Computed values

| crystal | symmetry | case | theory | Cd nearest-neighbour distance at the dislocation core (q = -1) [angstrom] | net atomic charge of Cd at the dislocation core from Löwdin population analysis, charge state -1 [e] | distance r from the core center, most stable site, charge state -1 [angstrom] | excess Voronoi cell volume in the defect-free core at its preferred segregation site (charge state -1) [%] |
|---|---|---|---|---|---|---|---|
| indium(III) phosphide | F-43m, No. 216 | Cd substituting for In at the P core of a 90° Shockley partial, Burgers vector 1/6⟨112⟩, line along ⟨110⟩, glide plane (111), core structure: glide set, with the double-period reconstruction, one defect per 16.7 Å of line | r²SCAN | 2.58 | 1.27 | 1.1 | 4.4 |